Computed values

In7 Mg1 Na2 (P-4m2, No. 115), (211) face
functional: r2SCAN meta-GGA
surface energy γ: 0.6 J/m²